Calculated properties

compound  symmetry  functional  formation energy [eV per atom]
AlCo₃Pt  Imm2  PBEsol  -0.27